At the ωB97M-V/SMD//B3LYP-D4 level, the aqueous cleavage of the Ge-O bond of Ge(OH)3-OSiH3 (a cluster model of SiGe's oxide) by water (1 further explicit water, in pure water, associative path) (remark: this method missed its lab check) shows a Gibbs energy barrier at 25 °C (largest rise from the reactants or any minimum reached first) of 79.1 kJ/mol and a log10 of the Eyring rate per bond in s⁻¹ (25 °C, in pure water) of -1.1. At the ωB97M-V/SMD//B3LYP-D4 level, water-mediated cleavage of the Si-O bond of Si(C6H5)(OH)2-OSiH3 in the aqueous phase (cluster stand-in for a low-k film or silane monolayer) (+3 explicit H2O, pure H2O, associative, not the lowest path found) (remark: this method missed its lab check) shows a Gibbs energy barrier at 25 °C (largest rise from the reactants or any minimum reached first) of 89.2 kJ/mol.